First-principles data

Q: What does r2SCAN give for LuAgSn2 (space group #123)?
A: The magnetization M is 0.0 μ_B/atom.

Task: estimate the r2SCAN+rVV10 result for LiMoCl4 (space group #13).
Answer: mean atomic volume 22 Å³ per atom

Q: What does PBEsol+DMFT at 600 K, paramagnetic give for MnBO3 (space group #148) (double counting: following, kelvin: 600)?
A: The largest long-time local moment (z component, paramagnetic DMFT) is 4.8 Bohr magnetons and the largest unscreened (instantaneous) local moment along one axis within DMFT is 4.84 Bohr magnetons.

Task: estimate the r2SCAN result for Ca4VO5 (space group R-3m).
Answer: calculated minimum direct energy gap 1.32 eV

Q: What does r2SCAN give for MgIrIn2 (space group #136)?
A: The magnetization M is 0.0 μ_B/atom.

Q: What does PBE give for Sc4NiSi5 (space group #59)?
A: The mass per unit volume is 3.72 g cm⁻³, the decomposition energy (negative if stable) is 10 meV/atom, the E_coh is 5.20 eV atom⁻¹ and the D(E_F) is 0.46 per eV per atom.

Q: What does r2SCAN+U give for Na11HgMo4F22 (space group P-1)?
A: The mean atomic volume is 14 Å³ per atom.

Task: estimate the DD-r2SCANH with spin-orbit coupling result for PbPdF4 (space group #140).
Answer: DD-r2SCANH minimum direct gap minus fundamental gap 0.50 eV

Q: What does HSE06+D3 give for KBiTc2O6 (space group #146)?
A: The mean atomic volume is 12 Å³ per atom.

Task: estimate the r2SCAN+U result for beta-Mn2V2O7.
Answer: calculated minimum direct energy gap 1.29 eV
When Mn2V2O7 (phase not stated) is measured, the smallest direct gap is 1.75 eV (film, UV-visible absorption).

Task: estimate the r2SCAN result for Mg7PdPb4 (space group #215).
Answer: mass per unit volume 5.90 g cm⁻³, decomposition energy (negative if stable) 136 meV/atom, E_coh 2.39 eV atom⁻¹ and D(E_F) 0.38 per eV per atom

Task: estimate the r2SCAN+rVV10 result for Rb2Te2 (space group Pbam).
Answer: formation enthalpy -1.0 eV atom⁻¹

Q: What does r2SCAN give for AlSiO2(PO4) (space group I222)?
A: The optical dielectric constant calculated with r2SCAN is 1.88.

Task: estimate the PBE result for Rh2HfSn (space group #225).
Answer: magnetization M 0.0 μ_B/atom

Q: What does r2SCAN give for Ta2Re2Si (space group P-3m1)?
A: The mass per unit volume is 14.56 g cm⁻³, the E_coh is 7.15 eV atom⁻¹ and the D(E_F) is 0.467 per eV per atom.

Task: estimate the PBE result for Li2TiO3 (space group C2/m) (metal: Li, start: crystal).
Answer: reduction potential vs. Li 0.54 V, Li capacity of the first reduction step 122 mAh/g, anodic limit vs. Li 3.33 V, Q_ox (first step, Li extraction) 293 mAh/g and width of the stable potential window against lithium 2.79 V

Q: What does r2SCAN+rVV10 give for Rb3KNa2P2 (space group #156)?
A: The mass per unit volume is 2.60 g cm⁻³, the decomposition energy (negative if stable) is 3 meV/atom and the E_coh is 1.98 eV atom⁻¹.

Q: What does r2SCAN give for BaPb(BO3)2 (space group R-3)?
A: The formation enthalpy is -2.3 eV atom⁻¹.

Q: What does r2SCAN fit to orders, Monte Carlo give for LiMn2AgAs2 (space group P4222) (transition: Néel)?
A: The antiferromagnetic ordering temperature T_N by total-energy mapping is 433 K.

Q: What does r2SCAN give for Lu2CdO4 (space group #227)?
A: The formation enthalpy is -3.1 eV atom⁻¹.

Task: estimate the r2SCAN result for cubic elpasolite Cs2KYF6.
Answer: magnetization M 0.0 μ_B/atom

Q: What does PBEsol against the same structure give for L12 ZrPt3 (space group #221) (compare: structure)?
A: The E − E_ref (PBEsol, ref: lower-energy structure in the trial report) is 11 meV/atom.

Task: estimate the PBEsol result for Na2MgC4 (space group #137).
Answer: mass per unit volume 1.62 g cm⁻³

Q: What does PBE give for RbAuTe (space group P63/mmc)?
A: The calculated band gap is 0.0 eV.

Q: What does DD-RSH-CAM with spin-orbit coupling give for Sr3(CN2)NCl (space group #156)?
A: The calculated band gap is 2.9 eV.

Q: What does r2SCAN give for Ca2IrH5 (space group #107)?
A: The formation enthalpy is -0.7 eV atom⁻¹.

Task: estimate the HSE06 result for K5BeO3I (space group #46).
Answer: calculated band gap 2.9 eV

Task: estimate the r2SCAN result for CsHgBO3 (space group #15).
Answer: mean atomic volume 21 Å³ per atom

Q: What does r2SCAN+rVV10 give for NaMoO2(IO4) (space group P21212)?
A: The mean atomic volume is 14 Å³ per atom.

Q: What does r2SCAN+U give for Zn3FeInO6 (space group R3m)?
A: The formation enthalpy is -1.7 eV atom⁻¹.

Task: estimate the r2SCAN result for IrAu4Zn5 (space group #10).
Answer: mass per unit volume 14.23 g cm⁻³, decomposition energy (negative if stable) 4 meV/atom, E_coh 3.04 eV atom⁻¹ and D(E_F) 0.24 per eV per atom

Task: estimate the r2SCAN result for LiBa4Sb3O12 (space group #229).
Answer: mass per unit volume 6.61 g cm⁻³, decomposition energy (negative if stable) -51 meV/atom and E_coh 4.95 eV atom⁻¹